{"formula": "N_i at the Σ5 (310)[001] STGB of CsCl-type IrAl", "case": "one solute atom per 0.85 nm²", "xc": "GGA-PBEsol", "remark": "not checked against measurements", "E_seg,min (bulk interstitial reference in IrAl, negative = bound) [eV]": -2.71}
{"formula": "interstitial H at the IrAl(110)/Ta-terminated WC-type TaN(0001) interface", "case": "one solute atom per 1.14 nm², matched at 9:16 surface cells, rotated by 5.9°, TaN strained by -0.4% and -4.2%", "xc": "r2SCAN meta-GGA", "remark": "not checked against measurements; an idealized interface, with no sites tried inside the TaN", "E_seg,min (bulk interstitial reference in IrAl, negative = bound) [eV]": -1.64}
{"formula": "interstitial N at the metastable form of the coincidence interface of IrAl(110) with O-terminated α-quartz SiO2(0001)", "case": "one solute atom per 1.27 nm², matched at 10:6 surface cells, rotated by 0°, SiO2 strained by 1.4% and -0.6%", "xc": "RPBE", "remark": "not checked against measurements; an idealized interface, with no sites tried inside the SiO2; the partner has distorted; the clean interface may be only metastable", "E_seg,min (bulk interstitial reference in IrAl, negative = bound) [eV]": -3.36}